Simulation summary

Formula & Symmetry & System & Method & Remark & Result \\
\hline
MnFe2TiO6 & R-3 & - & r2SCAN+U with independent particles and r2SCAN+U's gap, where absorption reaches 1 per μm & by direct transitions alone, 0.07 eV above the indirect gap & absorption onset (α = 1 μm⁻¹) 1.40 eV \\
BaNb2O4 & Pmmn & - & r2SCAN+rVV10 with independent particles and HSE06's gap, where absorption reaches 1 per μm & - & absorption onset (α = 1 μm⁻¹) 1.57 eV \\
HfMo6S8 & R-3 & - & an independent-particle absorption spectrum (r2SCAN, shifted to HSE06's gap) & by direct transitions alone, 0.10 eV above the indirect gap & absorption onset (α = 1 μm⁻¹) 1.00 eV \\
Al5Nb3O12 & P63/mmc & - & r2SCAN+rVV10 with independent particles and HSE06's gap, where absorption reaches 1 per μm & by direct transitions alone, 0.56 eV above the indirect gap & absorption onset (α = 1 μm⁻¹) 2.52 eV \\
Cs11BaYZr5As12 & P1 & - & an independent-particle absorption spectrum (r2SCAN, shifted to HSE06's gap) & - & absorption onset (α = 1 μm⁻¹) 1.31 eV; independent-particle birefringence Δn in the long-wavelength limit 0.586; polarization-dependent absorption edge shift 0.50 eV; independent-particle electronic dielectric constant 6.47; theoretical maximum solar cell efficiency for a film 100 nm thick 23.9 %; calculated energy of the absorption threshold above the fundamental gap 0.11 eV \\
Mg2AsI6Br & P-3 & - & r2SCAN with independent particles and HSE06's gap, where absorption reaches 1 per μm & - & absorption onset (α = 1 μm⁻¹) 3.41 eV \\
Rb4NaLu3Ta2O12 & P21212 & gap: HSE06, wavelength: 589, thickness: 500 & r2SCAN with independent particles and HSE06's gap, where absorption reaches 1 per μm & - & absorption onset (α = 1 μm⁻¹) 5.47 eV \\
Hg2WO4 & P21/c & - & r2SCAN with independent particles and HSE06's gap, where absorption reaches 1 per μm & by direct transitions alone, 0.18 eV above the indirect gap & absorption onset (α = 1 μm⁻¹) 3.77 eV \\
CaLa2ZnTi2O9 & P21/c & gap: HSE06, wavelength: 589, thickness: 500 & r2SCAN with independent particles and HSE06's gap, where absorption reaches 1 per μm & by direct transitions alone, 0.14 eV above the indirect gap & absorption onset (α = 1 μm⁻¹) 4.72 eV \\
MgP3Te & P21 & - & r2SCAN+rVV10 with independent particles and HSE06's gap, where absorption reaches 1 per μm & - & absorption onset (α = 1 μm⁻¹) 0.89 eV \\
CdScInO4 & Pnma & - & an independent-particle absorption spectrum (r2SCAN, shifted to HSE06's gap) & 0.59 eV above the gap & absorption onset (α = 1 μm⁻¹) 3.67 eV \\
orthorhombic digallium triselenide & Imm2 & - & r2SCAN with independent particles and HSE06's gap, where absorption reaches 1 per μm & by direct transitions alone, 0.45 eV above the indirect gap & absorption onset (α = 1 μm⁻¹) 1.94 eV \\